wurtzite Al0.75Sc0.25N with O on 6.25% of the anion sites and compensating vacancies on 2.08% of the cation sites, (0001) film at -1% biaxial strain, one quasi-random Al35Sc12N45O3 cell, single domain | r²SCAN+rVV10 (remark: not checked against measurements) | piezoelectric constant e33: 1.80 C/m² | piezoelectric constant e31: -0.71 C/m² | piezoelectric constant e15: -0.33 C/m² | piezoelectric constant e31,f of a clamped film: -1.52 C/m²